{"compound": "monoclinic (P21/c) Hf0.5Zr0.5O2 with Ba on 6.25% of the cation sites and W on 6.25% of the cation sites", "system": "stress-free, one quasi-random Hf14Zr14Ba2W2O64 cell", "method": "HSE06 on r²SCAN+rVV10 geometries", "remark": "not checked against measurements", "energy relative to the polar Pca21 phase [meV per formula unit]": -54.0}
{"compound": "amorphous Al2O3 between TaN(001) electrodes", "system": "Al atom (bonded to 5 O at 1.82 to 2.05 Å; 3.1 Å into the amorphous Al2O3 from the electrode's outer plane) in a stack", "method": "r²SCAN ΔSCF", "remark": "atoms' shifts narrowly missed their lab check; one small model of the interface; the stack has a lower, rebuilt form; the shift's zero is unsure by a few tenths of an eV; the frozen core made Al's shifts 12% off in test molecules", "core-level Al 2p binding-energy shift (relative to the mean line 3 to 5.5 Å from the metal in the amorphous Al2O3) [eV]": 0.41}
{"compound": "reaction Rh(hfac)(CO)2* → Rh(hfac)(CO)* + CO* on Rh(111) precovered with 5.7 CO per nm²", "system": "1.57 nm² cell, hfac: hexafluoroacetylacetonate", "method": "RPBE//rev-vdW-DF2", "remark": "the top lies below the separated reactants or products", "energy of the transition state relative to the gas-phase reactant [eV]": 1.48, "energy of the transition state less that on the clean surface, both relative to the gas [eV]": 1.62}
{"compound": "O vacancy near the interface of orthorhombic HfO2(100) on amorphous SiO2", "system": "a-SiO2 side, 3.0 Å from interface 1, site with 2 Si nearest neighbors", "method": "hybrid DFT (HSE06)", "remark": "one site in one model; a metastable level; this method missed its lab check", "transition level above valence band of amorphous SiO2 (+1/0) [eV]": 2.35, "transition level below conduction band of amorphous SiO2 (+1/0) [eV]": 5.12}
{"compound": "BaZrO3", "space_group": "Pm-3m", "system": "cubic perovskite structure, in tension along [111], other stresses relaxed", "method": "DFT (r2SCAN)", "remark": "past the first instability in r2SCAN", "shortest Ba-O distance (among the unstrained crystal's neighbours, at the highest stress) [Å]": 2.76, "longest Ba-O distance (among the unstrained crystal's neighbours, at the highest stress) [Å]": 4.03, "shortest Zr-O distance (among the unstrained crystal's neighbours, at the highest stress) [Å]": 2.44, "longest Zr-O distance (among the unstrained crystal's neighbours, at the highest stress) [Å]": 2.44}
{"compound": "the reaction Si(CH3)3* → Si(CH3)2* + CH3* on Pt(111)", "method": "harmonic transition-state theory on rev-vdW-DF2", "remark": "this method missed its lab check on barriers", "log10 of the forward rate constant in s⁻¹ (200 °C)": 8.4, "log10 of the forward rate constant in s⁻¹ (300 °C)": 9.2, "log10 of the forward rate constant in s⁻¹ (400 °C)": 9.7, "log10 of the backward rate constant in s⁻¹ (300 °C, per site at unit coverages)": 3.2}
{"compound": "the reaction Cu(hfac)(vtms)* + O* → Cu(vtms)* + CF3C(O)2CHC(CF3)O* on Cu(111)", "system": "hfac: hexafluoroacetylacetonate, vtms: vinyltrimethylsilane, SiC5H12", "method": "optB88-vdW//rev-vdW-DF2", "remark": "the same calculation in rev-vdW-DF2 missed its lab check; only an estimate, as no saddle converged", "activation barrier from the separately adsorbed reactants [eV]": 0.79}
{"compound": "substitutional Na on the W site in amorphous W39Si23N38", "system": "arithmetic mean over sites", "method": "PBEsol on r²SCAN geometries", "remark": "not checked against measurements; a learned potential made the glass; some hops differ from the host atom's; only 2 sites gave a value; sites were chosen for an easy hop of the host's atom", "binding energy to a neighbouring W vacancy (positive if they attract) [eV]": -0.33, "activation energy of the vacancy hop relative to W's own (barrier difference less binding) [eV]": -0.91}
{"compound": "HfO2", "space_group": "Pca21", "system": "Sc_Hf–F_O pair, charge -1, spin 1/2, on the O site with 3 Hf at a mean 2.10 Å, about C1 symmetry, nucleus: Sc with 6 O at 2.11 to 2.36 Å and 1 F at 2.14 Å, part of the defect, 3.89 Å from the atom with the most spin", "method": "r²SCAN on HSE06 geometries", "remark": "not checked against measurements; this charge is never the stable one; the electron may be partly the host's own", "quadrupole coupling eQVzz/h of ⁴⁵Sc [MHz]": 13.6}
{"compound": "the reaction AlH2Cl* → AlH2* + Cl* on Al-terminated Ni2Al3(10-11)", "method": "rev-vdW-DF2", "remark": "this method missed its lab check", "activation barrier from the adsorbed reactant [eV]": 0.21, "energy of the transition state relative to the gas-phase reactant [eV]": -2.11}
{"compound": "amorphous oxide with a metal composition of In:Ga:Zn = 1:1:2", "system": "O atom (bonded to 2 Ga and 1 Zn; 2.91 Å from the defect) at interstitial H (charge -1; as a hydroxyl; nearest metals Zn at 2.4 Å, Zn at 2.5 Å, Zn at 2.5 Å, Ga at 2.5 Å and Zn at 2.9 Å)", "method": "LAK on r²SCAN geometries", "remark": "such values missed their lab check; a learned potential made the glass; it may ionize in a larger cell; metals trap two of the electrons, and in HSE06 such forms are almost never as stable as charge +1", "quadrupole coupling C_Q of ¹⁷O [MHz]": 5.01}
{"compound": "monoclinic Ga2O3", "system": "V_Ga–Sn_Ga pair, charge 0, spin 1, on the Ga site with 4 O at a mean 1.84 Å and the Ga site with 4 O at a mean 1.84 Å, about C2h symmetry, nucleus: O with 4 Ga at 1.88 to 2.10 Å, 2.77 Å from the atom with the most spin, mean of 4 alike", "method": "hybrid DFT (HSE06)", "net p spin on the atom (in its PAW sphere) [electrons]": 0.020}